Computed values

* low-density a-InGaZnO₄ (ρ = 5.24 g/cm³), In atom (with a share of the trapped electrons; neighbours O at 2.03, 2.14, 2.29 and 2.37 Å; nearest metal In at 2.76 Å; 2.09 Å from the defect) at an O vacancy (charge 0; the missing O was bonded to 2 In and 2 Zn; nearest metals In at 2.1 Å, In at 2.1 Å, Zn at 2.5 Å, Zn at 2.6 Å and Ga at 3.7 Å): LAK ΔSCF on r²SCAN geometries (remark: not checked against measurements; a learned potential made the glass; includes a lasting rearrangement of the glass) In 3d core-level binding energy shift relative to the In average in the defect-free film 0.23 eV